At the scalar-relativistic LDA level, an isolated neutral In–Bi atom pair (lowest-energy state found, classical scattering from the repulsive branch, as a function of c.m. collision energy) (remark: not checked against measurements) shows a momentum-transfer cross section (at 100 eV) of 5.82 Å², a momentum-transfer cross section (at 300 eV) of 3.90 Å², a momentum-transfer cross section (at 1000 eV) of 2.28 Å² and a momentum-transfer cross section (at 3000 eV) of 1.28 Å².
At the scalar-relativistic PBE0 level, an isolated neutral N–Se atom pair (lowest-energy state found, classical scattering from the repulsive branch, as a function of c.m. collision energy) (remark: not checked against measurements) shows a momentum-transfer cross section (at 100 eV) of 2.45 Å², a momentum-transfer cross section (at 300 eV) of 1.41 Å², a momentum-transfer cross section (at 1000 eV) of 0.648 Å² and a momentum-transfer cross section (at 3000 eV) of 0.284 Å².